DFT results

zinc-blende SiGe, complex formed by a missing silicon atom and a tin-on-germanium substitution, an ordered alloy, charge +1, spin 1/2, about Cs symmetry, nucleus: Si with 3 Ge at 2.39 to 2.44 Å and 1 Sn at 2.71 Å, 4.37 Å from the atom with the most spin, mean of 2 alike
functional: PBEsol on HSE06 geometries
remark: sensitive to the k-mesh
site spin magnetisation (Voronoi-cell integration): 0.012 electrons

O interstitial near the SiO2–Si(110) interface, 4.8 Å from interface 1 on the amorphous SiO2 side, Fermi level at the Si VBM, O2 molecules as reference, 2 Si neighbours (q = 0), 2 Si neighbours (q = -2)
functional: r2SCAN meta-GGA
remark: one site in one model; the defect moves or rebonds away from this site; not checked against measurements
defect formation energy E_f for q = 0: 1.24 eV

Al3Sc [Pm-3m], L12 structure, in biaxial tension in (110), equal strains in the plane, free along its normal
functional: r2SCAN meta-GGA
remark: past the first instability in r2SCAN
in-plane normal stress along [001] at maximum stress (tension positive): 17.7 GPa
in-plane normal stress component orthogonal to [001] at the stress maximum (positive if tensile): 14.0 GPa
d_min(Al–Al) at peak stress (neighbor pairs of the unstrained lattice): 2.76 Å
maximum Al-Al distance at maximum stress among pairs that are neighbors at zero strain: 3.41 Å
smallest aluminum–scandium separation at maximum stress between atoms that were neighbours at zero strain: 2.76 Å
longest Al-Sc distance at maximum stress among pairs that are neighbours in the undeformed lattice: 3.41 Å

reaction Al(CH3)2(Cp)* → Al(CH3)2* + (Cp)* on Al-terminated NiAl(100)
functional: rev-vdW-DF2
remark: this method puts whole depositions too far uphill; an adsorbate's ring lies on the surface, and has nearly left its metal
ΔrE for separately adsorbed species: -0.59 eV

reconstructed NH2- and NH-terminated amorphous Si3N4 surface with 6.9 HCl/nm² added, recoil ejection of SiCl2 from the surface, SiCl2 given 28.07 eV along the outward surface normal as one unit, bound by 2 Si-N bonds, Si 4.09 Å beneath the top atom, 1.16 nm² cell, T = 0 K, one MD run, leaving fragment counted as the kicked atoms and any ligands that stayed on them, without those that detached
functional: r2SCAN molecular dynamics
remark: a learned potential made the glass
KE_⊥ of the departing fragment at 61.04 fs: 11.13 eV
KE_⊥ of the departing fragment at 71.54 fs: 9.85 eV
KE_⊥ of the departing fragment at 83.54 fs: 8.71 eV
KE_⊥ of the departing fragment at 104.54 fs: 3.71 eV
KE_⊥ of the departing fragment at 118.04 fs: 4.14 eV

HfSiO4 (hafnium silicate) [I41/amd], bismuth-on-hafnium substitution, charge state -1
functional: r2SCAN meta-GGA
remark: such values missed their lab check, which had only other elements; the frozen core may make Hf's shifts 10 to 20% too large
initial-state contribution to the Hf 4f XPS binding-energy shift from the pristine crystal, averaged over 4 atoms 3.6 Å from the defect centre: -0.35 eV

initially bare monoclinic HfO2(-111), then modified (added HF: 0.8 per nm²), recoil ejection of Hf from the surface, kick along the outward normal to the Hf atom, which has 6 Hf-O and 1 Hf-F bonds to the surface and lies 1.71 Å below the highest atom, 1.31 nm² cell at 0 K
functional: RPBE on r2SCAN geometries
remark: not checked against measurements
unrelaxed removal energy of neutral Hf (all atoms fixed): 23.49 eV

Mo3Al [Pm-3n], carbon interstitial migration
functional: r2SCAN + harmonic transition-state theory
remark: not checked against measurements
log10 diffusivity (m²/s, T = 100 °C): -15.3
log10 diffusivity (m²/s, T = 400 °C): -11.6
log10 diffusivity (m²/s, T = 800 °C): -9.8
Arrhenius activation energy Ea of diffusion at 400 °C: 0.63 eV
log10 of the diffusion pre-exponential factor D0 (m²/s) at 400 °C: -6.8

zinc-blende gallium antimonide [F-43m], sulfur-on-antimony substitution, charge +1, atom: Ga with 1 S at 2.54 Å and 3 Sb at 2.67 Å, 2.5 Å from the defect
functional: HSE06 ΔSCF on r2SCAN geometries
remark: such values missed their lab check, which had only other elements; one k-point can split like atoms by about 0.3 eV
Ga 2p binding energy shift with respect to the pristine bulk: 0.63 eV

wurtzite gallium nitride [P63mc], niobium-on-gallium substitution, charge state +1, 1 unpaired electron, free-carrier scattering neglected, defect concentration 1×10²⁰ cm⁻³, directionally averaged
functional: r2SCAN + T-matrix and Boltzmann transport
remark: this method missed its lab check on dopants that give free carriers; the defect's scattering is probably a little low; leaves out scattering by the defect's spin or reorientation
lattice contribution to the thermal conductivity at 200 K: 135 W/(m K)
lattice contribution to the thermal conductivity at 400 K: 84.9 W/(m K)
lattice contribution to the thermal conductivity at 600 K: 63.1 W/(m K)

Ag(111) slab, initially bare, with Br surface coverage of 4.6 atoms per square nanometre, 0.86 nm² supercell
functional: r2SCAN+rVV10
remark: from a provisional projection
mean ICOHP of the intact Ag–Ag back bonds before modification, for surface Ag bonded to 1 Br of the added atoms: -0.62 eV
⟨ICOHP⟩ of intact Ag–Ag backbonds, after modification, surface Ag with 1 added Br: -0.60 eV

Si(001)-(2×1):Br, neutral S atom on Si's site, 2.36 nm² supercell
functional: r2SCAN+rVV10
remark: the dopant has lost some of that site's bonds
d_mean of the S–host bonds, S in the 2nd atomic layer: 2.33 Å

gas-phase dissociation YCp2(SH) → YCp(SH) + Cp
functional: PBE0-D3(BJ)//ωB97X-D3(BJ)
remark: not checked against measurements
D_0: 4.54 eV

amorphous phase of In-Ga-Zn-O with 3:2:1 cation stoichiometry, In atom (with a share of the trapped electrons; neighbours O at 2.14, 2.26, 2.27 and 2.34 Å; nearest metal In at 3.00 Å; 4.72 Å from the defect) at interstitial H (charge -1; as a hydroxyl; nearest metals In at 2.4 Å, Zn at 2.4 Å, In at 2.5 Å, Ga at 2.6 Å and In at 3.1 Å)
functional: HSE06 ΔSCF on r2SCAN geometries
remark: not checked against measurements; a learned potential made the glass; metals trap two of the electrons, and in HSE06 such forms are almost never as stable as charge +1; without the cell's charged background, about 0.2 eV higher per unit of positive charge
indium 3d core-level binding energy minus its mean value in the film without defects: -0.41 eV

Ti(CH3)(a) → Ti(CH2)(a) + H(a) on Ti5Si3(0001)-Si/Ti
functional: harmonic transition-state theory on RPBE//rev-vdW-DF2
remark: the program warned about an electronic state
log₁₀ of the forward rate constant kf (s⁻¹) at 200 °C: 3.2
log₁₀ of the forward rate constant kf (s⁻¹) at 300 °C: 4.9
log₁₀ of the forward rate constant kf (s⁻¹) at 400 °C: 6.0
log10 of the reverse reaction rate per site in s⁻¹ at unit coverages and 300 °C: -0.8

H interstitial in an amorphous In-W mixed oxide (In:W = 14:1 by moles of metal), 156-atom model no. 5
functional: HSE06 + transition-state theory with r2SCAN prefactors
remark: a learned potential made the glass; the activation energy is too high, to judge by measurements on In-Ga-Zn oxides
log10(D [cm²/s]) (q = +1, T = 100 °C): -19.7
log10(D [cm²/s]) (q = +1, T = 200 °C): -15.7
log10(D [cm²/s]) (q = +1, T = 300 °C): -13.1
log10(D [cm²/s]) (q = +1, T = 400 °C): -11.3

bare Co(0001) slab, surface Co atom (bonded to 9 Co, and to N of the adsorbate; 0.2 Å above the adsorbate-free surface's top heavy atom; one of 3 alike) beside adsorbed atomic N, adsorbate coverage of 1.19 per nm²
functional: PBEsol ΔSCF on r2SCAN+rVV10 geometries
remark: about the mean of a spin-split line
binding energy offset of the cobalt 2p3/2 photoemission peak from the substrate's own peak: 0.03 eV

one additional C atom incorporated in an amorphous Ti35Si22N43 matrix, single cell, highest saddle of the easiest percolating path, neighbours Si 1.79, Si 1.94, Ti 1.94 Å, no ZPE
functional: r2SCAN meta-GGA
remark: not checked against measurements; a site's energy may be too low, if the glass itself settled; a most stable site has a host atom moved to another place, and a lower one may have been missed; for H in metallic glasses such barriers are mostly above the measured ones; a learned potential made the glass
diffusion activation energy ED: 2.86 eV

hydroxylated anatase TiO2(001), with 4.7 terminal OH per nm², C atom (in C4H13N2Si; bonded to 3 H and N; 2.2 Å above the adsorbate-free surface's top heavy atom) of the adsorbed product of the step O-H* + SiH(NMe2)3 → O-SiH(NMe2)2* + HNMe2, coverage 0.78 per nm²
functional: r2SCAN+rVV10
remark: the real surface's full reconstruction is left out; the product may have lower forms
C-H bond length (min): 1.09 Å
longest C–H bond length: 1.10 Å
C–N bond length: 1.45 Å

aqueous conversion of [TiCl(OH)3(H2O)2]⁻ (distorted octahedral, doublet) to [TiCl(OH)3]⁻ (tetrahedral, doublet), water in the balanced reaction taken as liquid
functional: ωB97M-V/SMD//B3LYP-D4 with no outer waters
remark: not checked against measurements
standard-state Gibbs free energy change (25 °C): -0.3 kJ/mol

manganese adatom on titanium (0001)
functional: transition-state theory on r2SCAN+rVV10 with PBEsol's prefactor
remark: this method missed its lab check on barriers; functionals disagree on its spin; only a scale, as the barrier is under 3 kT
single-path hopping rate in the most favourable direction at 25 °C: 2.9e+11 s⁻¹
single-path hopping rate in the most favourable direction at 100 °C: 5.1e+11 s⁻¹
single-path hopping rate in the most favourable direction at 250 °C: 1e+12 s⁻¹
single-path hopping rate in the most favourable direction at 400 °C: 1.4e+12 s⁻¹

Al2O3/GaN(0001) interface, O atom (bonded to 3 Al at 1.73 to 1.86 Å; 2.4 Å from the defect's centre; 3.4 Å into the amorphous Al2O3 from the interface at the N face (000-1) of GaN) at interstitial H (charge -1; 5.2 Å into the amorphous Al2O3 from the interface at the Ga face (0001) of GaN) in a stack
functional: HSE06 ΔSCF
remark: atoms' shifts narrowly missed their lab check; one small model of the interface; the glass has partly ordered; atoms move off their sites
O 1s chemical shift from the average binding energy in the bulk-like region of the amorphous Al2O3 in the absence of the defect: -1.85 eV

single Au atom adsorbed at an A-type, square-microfaceted step of Ru(0001)
functional: transition-state theory on RPBE with PBEsol's prefactor
remark: the same calculation in r2SCAN+rVV10 missed its lab check on barriers; only a scale, as the barrier is under 3 kT
terrace hopping rate per path at 100 °C: 5e+10 s⁻¹
terrace hopping rate per path at 250 °C: 1.2e+11 s⁻¹
terrace hopping rate per path at 400 °C: 1.9e+11 s⁻¹

polar orthorhombic (Pca21) Hf0.5Zr0.5O2 with Ba on 6.25% of the cation sites and compensating vacancies on 3.12% of the O sites, (001) film at 0% biaxial strain, one quasi-random Hf15Zr15Ba2O62 cell, single domain, axis 1 the long one and 3 along the polarization as counted from fluorite
functional: DFT (PBEsol)
remark: not checked against measurements
C44: 81 GPa
C55: 74 GPa
C66: 98 GPa